Calculations on a C atom (bonded to 2 C and F) of intact adsorbed hexafluorobutadiene on clean (100) surface of MgO (adsorbate coverage of 0.71 per nm²) with r²SCAN+rVV10 (remark: at best metastable, as a reacted form is lower) yield a lower end of the C–C bond-length range of 1.34 Å, a longest C–C bond length of 1.43 Å, a C–F bond length of 1.37 Å and a z coordinate relative to the highest non-hydrogen atom of the slab without adsorbate of 3.6 Å.
With ωB97X-D3(BJ), we obtain for gaseous BMe2(hfac)⁻ (doublet, anion of: (hexafluoroacetylacetonato)dimethylborane) a net atomic charge of boron in the Hirshfeld scheme of 0.14 e, a Hirshfeld charge per methyl ligand of -0.19 e, a q_Hirshfeld(hfac) of -0.76 e, a Hirshfeld spin population on the B atom of 0.02, a minimum Hirshfeld spin population on a single methyl ligand of 0.00 and a maximum Hirshfeld spin on an individual methyl ligand of 0.01.
With harmonic transition-state theory on optB88-vdW//rev-vdW-DF2, we obtain for the reaction CH3OH* → CH3O* + H* on Rh(211) precovered with 1.7 (EtCp) per nm² (1.78 nm² cell) (remark: the same calculation in rev-vdW-DF2 missed its lab check on clean surfaces' barriers) a base-10 logarithm of the forward reaction rate constant in s⁻¹ at 200 °C of 8.1, a base-10 logarithm of the forward reaction rate constant in s⁻¹ at 300 °C of 8.9, a base-10 logarithm of the forward reaction rate constant in s⁻¹ at 400 °C of 9.5 and a log10 of the reverse rate coefficient in s⁻¹ per surface site at 300 °C, for unit coverages of the reacting species of 4.4.
Calculations on Ruddlesden-Popper Sr4Ti3O10 with 4 Pb for Sr in 2 formula units (lowest arrangement found, stress-free, space group P1, the ideal Ruddlesden-Popper cell's axes a ≤ b) with PBEsol on r²SCAN+rVV10 geometries (remark: not checked against measurements; its symmetry isn't settled) yield a mean Born effective charge Z*aa of Ti of 6.70 e, a site-averaged b-axis Born effective charge of titanium of 5.91 e, a mean Born effective charge Z*cc of Ti of 6.75 e, a mean Born effective charge Z*aa of O of -3.28 e, a site-averaged b-axis Born effective charge of oxygen of -2.88 e and a mean Born effective charge Z*cc of O of -3.24 e.
Calculations on Ge on C's site next to a vacancy of C in C [Fd-3m] (charge 0, spin 1, about D3d symmetry, nucleus: C with 3 C at 1.51 to 1.53 Å and 1 Ge at 2.02 Å, with the most spin, mean of 6 alike) with PBEsol on HSE06 geometries yield an isotropic HFCC for ¹³C of 34.8 MHz, a dipolar part of the ¹³C hyperfine interaction, (A∥ − A_iso)/2 of 11.8 MHz and a N↑ − N↓ in the atom's Voronoi cell of 0.206 electrons.
Calculations on a Zn atom (bonded to 5 O; to 4 O without the defect; 3.90 Å from the defect) at an O vacancy (charge +2; the missing O was bonded to 4 In; nearest metals In at 2.4 Å, In at 2.4 Å, In at 2.7 Å, In at 2.9 Å and Zn at 3.6 Å) in amorphous indium-zinc oxide (2:1 In:Zn) with r2SCAN meta-GGA (remark: such values missed their lab check; a learned potential made the glass) yield a QCC C_Q for Zn-67 of -26.1 MHz and a ηQ of 0.82.
With transition-state theory with Eckart tunneling on PW6B95-D3(BJ)//ωB97X-D3(BJ), we obtain for the reaction of MoF6 with HBr to form MoBrF5 and HF in the gas phase (remark: the same calculation in ωB97M-V missed its lab check on rates; part of the path wasn't followed, so the barrier may be higher) a log10 k_HPL at 100 °C (k in cm³/molecule/s) of -25.5, a log10 k_HPL at 200 °C (k in cm³/molecule/s) of -22.8, a log10 k_HPL at 300 °C (k in cm³/molecule/s) of -21.0 and a log10 k_HPL at 400 °C (k in cm³/molecule/s) of -19.7.
With G0W0@ωB97X-D3(BJ)//ωB97X-D3(BJ), we obtain for gaseous GaCl(NMe3) (name: chloro(trimethylamine)gallium) (remark: not checked against measurements) an ionization energy of occupied level 2, counted from the highest, degenerate levels grouped of 10.1 eV, an ionization energy of occupied level 3, counted from the highest, degenerate levels grouped of 10.5 eV, an ionization energy of occupied level 4, counted from the highest, degenerate levels grouped of 10.6 eV, an ionization energy of occupied level 5, counted from the highest, degenerate levels grouped of 13.2 eV, an ionization energy of occupied level 6, counted from the highest, degenerate levels grouped of 13.6 eV and an ionization energy of occupied level 7, counted from the highest, degenerate levels grouped of 13.9 eV.
Calculations on the reaction Ir(C2H4)2(Cp)* → Ir(C2H4)2* + (Cp)* on Ir(211) with harmonic transition-state theory on RPBE//rev-vdW-DF2 (remark: the saddle has no imaginary mode on a rigid slab; it probably has a faster way to split) yield a log10 of the reverse rate coefficient in s⁻¹ per surface site at 300 °C, for unit coverages of the reacting species of 3.9 and a base-10 logarithm of the reactive sticking coefficient at 300 °C of 0.0.
With transition-state theory on rev-vdW-DF2 with r²SCAN+rVV10's prefactor, we obtain for a single Sn adatom on bare NiSi(010), in the setting Pnma, whose b is the shortest axis (remark: the same calculation in r2SCAN+rVV10 missed its lab check on barriers; probably depends on the cell's size; the thin slab distorts; the surface is metastable, as it has a lower form) an adatom hop rate per path along the easy diffusion direction at 25 °C of 86 s⁻¹, an adatom hop rate per path along the easy diffusion direction at 100 °C of 11000 s⁻¹, an adatom hop rate per path along the easy diffusion direction at 250 °C of 2.7e+06 s⁻¹ and an adatom hop rate per path along the easy diffusion direction at 400 °C of 5.8e+07 s⁻¹.
With r²SCAN + Landauer transport, we obtain for solute P at the Σ11 (113) [1-10] symmetric tilt boundary of a bcc Mo bicrystal (taking the place of molybdenum atoms, 1.01 solute atoms per square nanometre) (remark: this method missed its lab check on pure metals' clean boundaries; may not be converged) a ΔRA relative to the clean boundary of 0.017 fΩ m², a specific resistance of 0.875 fΩ m², a mean electron reflectivity of 51.6 % and a Landauer conductance per unit area of 0.5899 ×10¹⁵ S/m².
With transition-state theory with Eckart tunneling on PBE0-D3(BJ)//ωB97X-D3(BJ), we obtain for the gas-phase protolysis WBr5 + H2O2 → W(OOH)Br4 + HBr (remark: the same calculation in ωB97M-V missed its lab check on rates; strong spin-orbit coupling is left out) a log10 k_HPL at 100 °C (k in cm³/molecule/s) of -16.9, a log10 k_HPL at 200 °C (k in cm³/molecule/s) of -16.4, a log10 k_HPL at 300 °C (k in cm³/molecule/s) of -16.1 and a log10 k_HPL at 400 °C (k in cm³/molecule/s) of -15.8.
With r2SCAN meta-GGA, we obtain for GaAlAs2 (P-4m2) with Mg on 3.12% of the Al sites (3.4×10²⁰ cm⁻³) (ordered alloy, periodic array of neutral dopants, at the undoped r2SCAN lattice, no spin-orbit coupling) (remark: the same calculation in HSE06 missed its lab check) a theoretical host band gap change from the same number of free holes alone (jellium countercharge, no dopant atoms) of 0.007 eV, an upward shift of the absorption onset energy (pristine host, same hole density, uniform neutralising background) of 0.173 eV, a hole effective mass from the plasma frequency (undoped host in jellium, same p) of 0.469 m_0 and an unscreened ħω_p (undoped host, same hole concentration in jellium) of 1.00 eV.
With HSE06 ΔSCF on r²SCAN+rVV10 geometries, we obtain for an O atom (in C2H7O3Si; bonded to C and Si) of the adsorbed product of the step O-Si(OMe)3* + H2O → O-Si(OH)(OMe)2* + MeOH (earlier: Si(OMe)4 binds at O-H and loses OMe as MeOH) on non-crystalline SiO2 carrying 4.1 OH per nm² of surface (adsorbate coverage of 0.69 per nm²) (remark: not checked against measurements; one small patch, and a learned potential made the glass; the surface is metastable, as it has a lower form; the product may have lower forms) a core-level O 1s binding-energy shift (relative to O bonded to C and Si in gaseous Si(OMe)4) of 0.03 eV.
With PBE0-D3(BJ)/SMD//B3LYP-D4, we obtain for the aqueous cleavage of the In-N bond of In(NH2)2(NH3)-NHIn(NH2)2(NH3) (a cluster model of InN) by HF (3 further explicit waters, etchant at 1 mol/L, a path on which the metal first binds the new group) (remark: this method missed its lab check; the change with temperature is unreliable; the metal has fewer neighbors than in many solids, so may react far more easily than its film; the metal may hold too few waters; ωB97M-V's barriers on metals are below measured ones; forms with a further bridge, which can be much lower, were left out) a log10 of the reaction rate per bond in 1/s from the Eyring equation at 80 °C with 1 M etchant of 5.2.
Calculations on polar orthorhombic (Pca21) ZrO2 with La on 3.12% of the cation sites, Sc on 3.12% of the cation sites and compensating vacancies on 1.56% of the O sites (stress-free, one quasi-random Zr30LaScO63 cell, uniform polarization reversal with oxygen crossing the cation planes, through Pbcm) with HSE06 on r²SCAN+rVV10 geometries yield a theoretical VBM–CBM gap (at the transition state) of 4.77 eV.
Calculations on a C atom (in a molecule with no bond to the surface; bonded to H, 2 C and Pt; one of 4 alike) of intact adsorbed Pt(MeCp)Me3 on non-crystalline Al2O3 carrying 7.2 OH per nm² of surface (adsorbate coverage of 0.90 per nm²) with r²SCAN ΔSCF on r²SCAN+rVV10 geometries (remark: not checked against measurements; one small patch, and a learned potential made the glass; the surface is metastable, as it has a lower form) yield a core-level C 1s binding-energy shift (relative to C bonded to H, 2 C and Pt in gaseous Pt(MeCp)Me3, a mean over 4 such atoms) of -0.78 eV, an initial-state part of the C 1s shift (relative to C bonded to H, 2 C and Pt in gaseous Pt(MeCp)Me3, a mean over 4 such atoms) of -0.06 eV and a final-state (screening) part of the C 1s shift (relative to C bonded to H, 2 C and Pt in gaseous Pt(MeCp)Me3, a mean over 4 such atoms) of -0.72 eV.
Calculations on a pair made of an aluminum substitutional on tin and a tantalum substitutional on tin in rutile SnO2 [No. 136] (charge +1, spin 1/2, about Cs symmetry, nucleus: Sn with 6 O at 2.01 to 2.21 Å, 2.21 Å from the atom with the most spin) with HSE06 hybrid DFT (remark: the isotropic part lacks core polarization) yield a principal ¹¹⁹Sn hyperfine coupling constant of smallest magnitude of 87.7 MHz, an intermediate-magnitude principal component of the tin-119 hyperfine interaction of 90.4 MHz and a principal ¹¹⁹Sn hyperfine coupling constant of largest magnitude of 103 MHz.
Calculations on Co [Fm-3m] (in shear on (111) along [11-2], other stresses relaxed) with GGA-PBEsol yield a linear-elastic shear modulus of 91 GPa.
Calculations on an F atom (bonded to C; F-C 1.37 Å; one of 3 alike) of intact adsorbed hexafluoroacetylacetone (enol) on monoclinic HfO2(001) after fluorination, with 7.6 F atoms/nm² in bridge sites (adsorbate coverage of 0.95 per nm²) with r²SCAN+rVV10 (remark: one of several forms of this termination; the surface is metastable, as it has a lower form; at best metastable, as a reacted form is lower) yield a z coordinate relative to the highest non-hydrogen atom of the slab without adsorbate of 1.2 Å.
With r2SCAN meta-GGA, we obtain for an In atom (neighbours O at 2.06, 2.13, 2.13, 2.14 and 2.19 Å; nearest metal In at 3.13 Å; 2.26 Å from the defect) at an O vacancy (charge +2; the missing O was bonded to 2 In and 1 Ga; nearest metals Ga at 2.1 Å, In at 2.2 Å, In at 2.3 Å, In at 3.2 Å and Zn at 3.3 Å) in a-In–Ga–Zn–O with cation ratio In:Ga:Zn = 3:1:1 (remark: not checked against measurements; a learned potential made the glass; includes a lasting rearrangement of the glass; without the cell's charged background, about 0.2 eV higher per unit of positive charge; with the core hole its sign may differ) an initial-state In 1s binding energy relative to the average for indium in the defect-free film of 0.07 eV and an In 1s binding energy shift without final-state effects, relative to the same atom in the absence of the defect of 0.40 eV.
Calculations on the product complex of the gas-phase ligand exchange MoO2I2 + Al(N(CH3)2)3 → MoO2(N(CH3)2)I + Al(N(CH3)2)2I (singlet) with ωB97X-D3(BJ) yield an Al-I bond distance (bond that forms during the reaction) of 2.49 Å and a Mayer bond order of the new Al–I bond made by the reaction of 1.10.
Calculations on the bond scission of adsorbed CH3CH that gives CH3* and CH* on the Al-terminated (100) surface of NiAl with r²SCAN+rVV10//rev-vdW-DF2 (remark: not checked against measurements) yield a reaction energy relative to isolated adsorbed species, without coadsorbate interactions of -0.51 eV.
With r2SCAN meta-GGA, we obtain for a pair made of a beryllium substitutional on gallium and a silicon substitutional on indium in CuAu-I ordered In0.5Ga0.5As [No. 115] (0 charge state, (001) monolayer superlattice of In and Ga planes approximating the largely random alloy) an average Bader charge of 2 In atoms 3.5 Å from the defect center of 0.70 e, a Q_As (Bader, single atom at r = 4.1 Å from the defect centre) of -0.93 e, a Q_As (Bader, single atom at r = 4.3 Å from the defect centre) of -0.75 e, a Q_In (Bader, single atom at r = 4.6 Å from the defect centre) of 0.70 e, a Q_Ga (Bader, single atom at r = 5.4 Å from the defect centre) of 0.68 e and a Q_In (Bader, single atom at r = 5.5 Å from the defect centre) of 0.70 e.